Computed values

formula  space group  case  theory  remark  result
cyclo[CH2CH2CH2CHCH](ads) on Ir(211)  -  -  optB88-vdW//rev-vdW-DF2  the same calculation in rev-vdW-DF2 missed its lab check on binding energies  harmonic-oscillator adsorption free energy at 10 Pa, 200 °C -0.81 eV; harmonic-oscillator adsorption free energy at 10 Pa, 300 °C -0.53 eV; harmonic-oscillator adsorption free energy at 10 Pa, 400 °C -0.26 eV
reaction AlH3(N(CH3)3)* → AlH3* + N(CH3)3* on Al-terminated RuAl(100) precovered with 14.9 Al per nm²  -  1.07 nm² cell  harmonic transition-state theory on RPBE//rev-vdW-DF2  the barrier may be far too high, as the path may not begin at the reactant's lowest pose; the layer is metastable; only an estimate, as no saddle converged; may be too fast, as any rise to the separated fragments isn't counted  log10 of the reaction probability per incident gas molecule at 300 °C -4.2
the gas-phase dissociative ionization e⁻ + IrO2I → IrOI + O⁺ + 2 e⁻  -  -  ωB97M-V//ωB97X-D3(BJ)  not checked against measurements; includes a large, rough spin-orbit shift; a ground state's spin is unsure; spin-contaminated  thermodynamic threshold (T = 0 K) 18.73 eV
Pca2_1 HfO2 (001) slab in vacuum (6 cation layers)  -  polar axis c, with 3 H2O taken up on each face and 1 × (H⁺ taken off on the positive face and H⁺ added on the negative face) per 26 Å² cell  r2SCAN+rVV10  not checked against measurements; rough, as the bare film leaves this phase  reaction energy per cell of the bare film taking up H2O (negative when exothermic) -8.067 eV
gas-phase reaction SiI2(CH3)2 → C2H6 + SiI2  -  -  CCSD(T)//PBE0-D3(BJ)  not checked against measurements  reaction enthalpy at 298 K 199.8 kJ mol⁻¹
α-cristobalite SiO2(101) with 4.9 Q³ silanols/nm²  -  surface Si atom (bonded to 4 O, and to C of the adsorbate; 1.6 Å below the adsorbate-free surface's top heavy atom) beside intact adsorbed CH2, coverage 0.61 per nm²  PBEsol ΔSCF on r2SCAN+rVV10 geometries  its lab check passed, but had no case like this; at best metastable, as a reacted form is lower  EB(Si 2p3/2) (adsorbate-free surface E_vac = 0, calibrated to one experimental line) 107.39 eV; XPS chemical shift of Si 2p3/2 from the substrate component -1.01 eV
gas-phase reaction TaMe5 + H2S → TaMe4(SH) + CH4  -  -  transition-state theory on r2SCAN-D4//PBE0-D3(BJ)  not checked against measurements; the barrier from the reactants' complex may be much higher  log10 of the pseudo-first-order rate constant in s⁻¹ at 100 Pa of co-reactant and 200 °C -0.4; log10 of the pseudo-first-order rate constant in s⁻¹ at 100 Pa of co-reactant and 300 °C 0.0; log10 of the pseudo-first-order rate constant in s⁻¹ at 100 Pa of co-reactant and 400 °C 0.3
surface step AlH2(N(CH3)2)* → AlH(N(CH3)2)* + H* on the Al-terminated Al3Ti(110) surface  -  -  rev-vdW-DF2  -  Al-H separation at the saddle point for the dissociating bond 3.12 Å; magnitude of the imaginary vibrational wavenumber at the saddle point, slab kept rigid 442 cm-1; net Bader charge of the adsorbate at the transition state -1.20 e; change in forward activation energy on including zero-point energy -0.07 eV
the aqueous cleavage of the Si-N bond of Si(NHSiH3)2(OH)-NHSiH3 (a cluster model of silicon nitride) by water (helped by H2PO4⁻)  -  3 further explicit waters, etchant at 1 mol/L, associative path  PBE0-D3(BJ)/SMD//B3LYP-D4  this method missed its lab check; ωB97M-V's Si-N barriers are far below those from measured etch rates  Gibbs free energy of activation ΔG‡ at 25 °C for the greatest climb from the reactants or any previously reached minimum 75.9 kJ mol⁻¹; log10 of the per-bond transition state theory rate in s⁻¹ at 25 °C in 1 M etchant -0.5
amorphous In-Ga-Zn oxide (In:Ga:Zn = 2:1:2)  -  O atom (bonded to 1 Ga and 2 Zn; 2.77 Å from the defect) at an O vacancy (charge +2; the missing O was bonded to 2 In and 1 Zn; nearest metals In at 2.1 Å, In at 2.4 Å, Zn at 2.7 Å, Ga at 3.1 Å and Zn at 3.4 Å)  HSE06 on r2SCAN geometries  such values missed their lab check; a learned potential made the glass  C_Q(¹⁷O) 4.79 MHz
isolated neutral Si–Sb diatomic system  -  lowest electronic state found, spin-unrestricted  scalar-relativistic MP2  unlike r2SCAN's  excess of α over β electrons at an interatomic distance of 0.45 Å 1
amorphous In-Ga-Zn oxide (In:Ga:Zn = 2:2:1)  -  Ga atom (bonded to 4 O at 1.80 to 1.89 Å), defect-free, quenched sample 8  r2SCAN with semicore states  such values missed their lab check; a learned potential made the glass  ⁷¹Ga C_Q 21.7 MHz
β-Ga2O3 (C2/m) with H on 1.67% of the O sites (9.5×10²⁰ cm⁻³)  -  periodic array of neutral dopants, site beside 3 Ga (1 of them tetrahedral), at the undoped r2SCAN lattice, site symmetry m, no spin-orbit coupling  TASK on r2SCAN geometries  the same calculation in HSE06 missed its lab check; another form is close in energy, and other methods may prefer it; the Fermi level is uncertain  Fermi energy referenced to the VBM 4.923 eV; optical band gap widening 0.876 eV
bare Mo(110)  -  Ti atom (bonded to 4 Cl, and to 2 Mo of the surface) of intact adsorbed TiCl4, coverage 0.89 per nm²  RPBE ΔSCF on r2SCAN+rVV10 geometries  its lab check passed, but had no case like this; partly dissociated, with a bond stretched by over 18%; its calibration, in a metal, may not carry over; at best metastable, as a reacted form is lower; less sure for a transition metal in a compound  Fermi-referenced Ti 2p3/2 XPS binding energy calibrated to a single measured peak 454.16 eV
CH/t-MoSi2(112) (Si-terminated)  -  -  RPBE//rev-vdW-DF2  the same calculation in rev-vdW-DF2 missed its lab check; the surface itself rearranges  formation energy referenced to gas-phase CH4 and H2 1.18 eV
GaAs  No. 216  ISF lying in the (111) plane, under 3% tensile strain along the plane's normal, counting the work against that constant stress  HSE06 on r2SCAN geometries  not checked against measurements  fault energy per unit area 35.0 mJ/m²
a-InGaZnO4 at a low density of 4.75 g/cm³  -  Zn atom (neighbours O at 1.91, 1.92 and 2.08 Å; nearest metal Ga at 2.82 Å; 1.88 Å from the defect) at an O vacancy (charge +1; the missing O was bonded to 1 In, 1 Ga and 1 Zn; nearest metals In at 1.7 Å, Zn at 1.9 Å, Ga at 2.7 Å, Zn at 2.9 Å and Zn at 3.6 Å)  LAK on r2SCAN geometries  not checked against measurements; a learned potential made the glass; the isotropic part lacks core polarization; this form is never the stable one in HSE06  ⁶⁷Zn isotropic hf coupling 219 MHz; ⁶⁷Zn HFC tensor principal value of least magnitude 208 MHz; ⁶⁷Zn hyperfine coupling Ayy (intermediate-magnitude principal value) 210 MHz; ⁶⁷Zn hyperfine coupling Azz (largest-magnitude principal value) 238 MHz
wurtzite GaN  No. 186  ruthenium interstitial, net spin 1 μB at charge +1 and 0 μB at charge 0, in a metastable form at charge 0  HISS + one-dimensional multiphonon theory with HSE06 coupling  one charge is never the lowest (negative U); a lower electronic state was found; the carrier changes its orbital on the way; other routes probably dominate; such values missed their lab check badly, and real capture can be far faster  electron capture cross-section σn at 300 K via direct multiphonon emission, defect charge q = +1 before capture 5.5e-18 cm²
gas-phase reaction Al3H3(CH3)6 → 3 AlH(CH3)2  -  -  rev-vdW-DF2//PBE0-D3(BJ)  not checked against measurements  ΔH_298 of dissociation 228.8 kJ mol⁻¹
aqueous [Au(C3H4N2)(OH)] complex  -  linear, singlet, ligand bound by 1 ring N, protonated at ring N; ligand, in any protonation state: imidazole  B3LYP-D4/C-PCM with no outer waters  -  Au–N(ring) bond length 2.030 Å; Au–OH bond length 2.013 Å
an O vacancy near the interface of amorphous SiO2 on amorphous InGaZnO4 (model 2)  -  3.2 Å into the amorphous InGaZnO4 from interface 1  HISS  one site in one model; a metastable level in HSE06; the glass itself may hold the carrier; a nearby site is lower; a lower state of another sort isn't counted; a lower structure may be missing; the same calculation in HSE06 missed its lab check  (+2/+1) charge transition level above the VBM of amorphous InGaZnO4 2.82 eV
amorphous In-Zn oxide (In:Zn = 1:3)  -  O atom (bonded to 1 In and 3 Zn; 2.22 Å from the defect) at interstitial H (charge +1; as a hydroxyl; nearest metals Zn at 2.3 Å, Zn at 2.4 Å, Zn at 2.5 Å, Zn at 2.6 Å and Zn at 2.7 Å)  LAK on r2SCAN geometries  such values missed their lab check; a learned potential made the glass; the sign means little, as η is near 1  C_Q(¹⁷O) -3.28 MHz
Me-amd adsorbed on Ni(111)  -  Me-amd: N,N'-dimethylacetamidinate  rev-vdW-DF2  this method missed its lab check  ΔEf (vs. CH4(g), NH3(g), H2(g)) 3.18 eV
amorphous In-Ga-Zn oxide (In:Ga:Zn = 10:1:1)  -  O atom (bonded to 2 In and 1 Ga; 3.59 Å from the defect) at an O vacancy holding one H (charge -1; as H on metal; the missing O was bonded to 3 In; nearest metals Ga at 1.6 Å, In at 2.1 Å, In at 2.1 Å, In at 2.2 Å and In at 3.9 Å)  r2SCAN meta-GGA  such values missed their lab check; a learned potential made the glass; it may ionize in a larger cell; metals trap two of the electrons, and in HSE06 such forms are almost never as stable as charge +1  C_Q(¹⁷O) 4.48 MHz; asymmetry parameter of the nuclear quadrupole interaction 0.40